According to r²SCAN+rVV10, an F atom (bonded to Si, and to Ir of the surface) of intact adsorbed SiMe3F on Ir(111)-(2×2) with 0.25 ML of O in fcc sites (coverage 0.98 per nm²) has a length of the F–Si bond of 1.65 Å, a length of the F-Ir bond to the substrate of 2.36 Å and a height along the surface normal, measured from the adsorbate-free slab's topmost heavy atom of 1.1 Å.
According to r²SCAN molecular dynamics, the recoil ejection of Br from the surface of clean Mo(110) + 3.6 Br/nm² (kick along the outward normal to the Br atom, which has 3 Br-Mo bonds to the surface and is outermost, 0.84 nm² cell at 0 K, one trajectory after a recoil of 4.458 eV) has a restoring force on Br at 16.5 fs of 1.84 eV/Å, a restoring force on Br at 35.34 fs of 1.80 eV/Å, a restoring force on Br at 53.53 fs of 1.48 eV/Å, a restoring force on Br at 79.4 fs of 1.05 eV/Å, a restoring force on Br at 110.61 fs of 0.59 eV/Å and a restoring force on Br at 140.23 fs of 0.32 eV/Å.
At the PBEsol ΔSCF on HSE06 geometries level, an O atom (bonded to 1 P at 1.63 Å and 1 Si at 1.63 Å with an angle of 126°; bonded to the added P; 4.4 Å into the amorphous SiO2 from the other interface) at a Si dangling bond (backed by three O) with P in place of the Si (charge 0; 5.9 Å into the amorphous SiO2 from the interface) in a stack of nitrided SiO2 on (001) silicon (remark: atoms' shifts narrowly missed their lab check; one small model of the interface) shows an E_B − ⟨E_B⟩ for O 1s (average taken inside the amorphous SiO2 without the defect) of -0.29 eV, an O 1s ΔBE (initial-state part, ref. mean BE inside a-SiO2 without the defect) of 0.17 eV and an O 1s CLS, screening part (ref. mean line inside defect-free a-SiO2) of -0.46 eV.
At the r²SCAN+rVV10 level, a free-standing (111) film of 5 cation layers cut from non-polar orthorhombic (Pbcn) HfO2 (indexed on a 4.9 × 5.7 × 5.2 Å cell, with 4 H2O taken up on each face per 48 Å² cell) (remark: this method missed its lab check; the bare film is only metastable) shows an E_ads per H2O on the clean slab (negative if exothermic) of -1.510 eV.